Simulation summary

VASP (PBEsol with hybrid band edges) run on 4H-SiC:Al,N ([Al] = 10^20.3 cm⁻³, [N] = 10^19.5 cm⁻³, growth temperature 1800 °C, anion share 1) (remark: in holes, at the solubility limit) finished: log10 of the doping limit per cm³ = 15.82
Our DFT code (r2SCAN) run on GaSb doped to 10^19.95 cm⁻³ with zinc, grown at 700 °C in 10^−1 bar of hydrogen with the anion chemical potential a fraction 0.7 of the way from the anion-poor to the anion-rich limit, and subsequently annealed at 400 °C (remark: in holes, at the solubility limit) finished: log10 of the doping limit per cm³ = 20.81
HSE (33% exact exchange) defect energies in mass action run on InP:Mg ([Mg] = 10^16.95 cm⁻³, growth temperature 850 °C, anion share 0.7) (remark: in holes, at the solubility limit) finished: log10 of the doping limit per cm³ = 18.05
Our DFT code (r2SCAN) run on BP doped to 10^18.78 cm⁻³ with beryllium, grown at 900 °C in 10^−1 bar of hydrogen with the anion chemical potential a fraction 0.5 of the way from the anion-poor to the anion-rich limit, and subsequently annealed at 700 °C (remark: in holes, at the solubility limit) finished: log10 of the doping limit per cm³ = 18.38
VASP (PBEsol with hybrid band edges) run on 10^20.12 cm⁻³ Ga-doped germanium grown at a temperature of 900 °C (remark: in holes, at the solubility limit) finished: log10 of the doping limit per cm³ = 20.67
Our DFT code (r2SCAN) run on WS2:Nb ([Nb] = 10^19.6 cm⁻³, growth temperature 1000 °C, anion share 0) (remark: in holes, at the solubility limit) finished: log10 of the doping limit per cm³ = 20.27
VASP (PBEsol with hybrid band edges) run on Si with 35% Ge, doped with 10^16.7 cm⁻³ Al, grown at 600 °C with 10^−1 bar of hydrogen, annealed at 300 °C (remark: in holes, at the solubility limit) finished: log10 of the doping limit per cm³ = 18.70
VASP (PBEsol) run on InAs doped to 10^16.1 cm⁻³ with zinc, grown at 750 °C in 10^−1 bar of hydrogen with the anion chemical potential a fraction 0.75 of the way from the anion-poor to the anion-rich limit, and subsequently annealed at 400 °C (remark: in holes, at the solubility limit) finished: log10 of the doping limit per cm³ = 20.52
VASP (PBEsol with hybrid band edges) run on CdTe, doped with 10^16.8 cm⁻³ P, grown at 485 °C with anion share 0.42 (remark: in holes, at the solubility limit) finished: log10 of the doping limit per cm³ = 16.45
VASP (PBEsol) run on 4H polytype of SiC containing 10^16.7 Al dopant atoms/cm³ after growth at 2175 °C in a 10^−1 bar hydrogen ambient with anion share 1 (remark: hydrogen from H2 or its compound with the anion, whichever gives it the lower chemical potential; in holes, at the solubility limit) finished: log10 of the doping limit per cm³ = 20.68
VASP (PBEsol) run on GaSe, doped with 10^17.55 cm⁻³ Ag, grown at 800 °C with anion share 1 (remark: in holes, at the solubility limit) finished: log10 of the doping limit per cm³ = 4.981
VASP (PBEsol with hybrid band edges) run on Be-doped (10^19.9 cm⁻³) GaAs alloyed with 40% AlAs and grown at 900 °C with an anion share of 0.7 (remark: in holes, at the solubility limit) finished: log10 of the doping limit per cm³ = 19.64
VASP (PBEsol with hybrid band edges) run on GaAs with 35% AlAs, doped with 10^19 cm⁻³ Be, grown at 875 °C with anion share 0.3 (remark: in holes, at the solubility limit) finished: log10 of the doping limit per cm³ = 19.32
HSE06 defect energies with PBEsol corrections in mass action run on Ga-doped 4H-SiC (N_Ga = 10^18.3 cm⁻³, T_growth = 1800 °C, anion share = 1) (remark: in holes, at the solubility limit) finished: log10 of the doping limit per cm³ = 16.95
VASP (PBEsol with hybrid band edges) run on GaAs doped to 10^18 cm⁻³ with beryllium, grown at 1000 °C in 10^−3.5 bar of hydrogen with the anion chemical potential a fraction 0 of the way from the anion-poor to the anion-rich limit, and subsequently annealed at 350 °C (remark: in holes, at the solubility limit) finished: log10 of the doping limit per cm³ = 19.69
Our DFT code (r2SCAN) run on CuGaS2:Zn (N_Zn = 10^16.5 cm⁻³, T_growth = 925 °C, anion share = 1, Cu share = 1) (remark: in holes, at the solubility limit) finished: log10 of the doping limit per cm³ = 21.20